First-principles data

Al2AgNaS4 [No. 82] / MACE-MPA-0+D3(BJ) (machine-learned potential) / elastic stiffness coefficient c44 22.91 GPa / Hill-averaged Poisson ratio 0.365 / longitudinal sound speed in the polycrystalline material 5.004 km s⁻¹ / polycrystalline transverse sound velocity 2.304 km s⁻¹ / Debye temperature Θ_D from the average sound velocity 278.1 K
Ag2HgGeTe4 [I-42m] / PET-OMat-S+D3(BJ) (machine-learned potential) / elastic stiffness coefficient c44 17.80 GPa / Hill-averaged Poisson ratio 0.377 / longitudinal sound speed in the polycrystalline material 3.017 km s⁻¹ / polycrystalline transverse sound velocity 1.340 km s⁻¹ / Debye temperature Θ_D from the average sound velocity 142.2 K
Al2TaTi5C4 [No. 164] / MACE-MPA-0 (machine-learned potential) / elastic stiffness coefficient c44 98.48 GPa / Hill-averaged Poisson ratio 0.210 / longitudinal sound speed in the polycrystalline material 7.235 km s⁻¹ / polycrystalline transverse sound velocity 4.383 km s⁻¹ / Debye temperature Θ_D from the average sound velocity 616.1 K
Ag2MgSiSe4 [No. 121] / PBEsol+D3(BJ)-ATM / elastic stiffness coefficient c44 16.99 GPa / highest Γ-point phonon frequency of the simulation cell 412.9 cm^-1 / Hill-averaged Poisson ratio 0.401 / longitudinal sound speed in the polycrystalline material 3.952 km s⁻¹ / polycrystalline transverse sound velocity 1.604 km s⁻¹ / Debye temperature Θ_D from the average sound velocity 187.9 K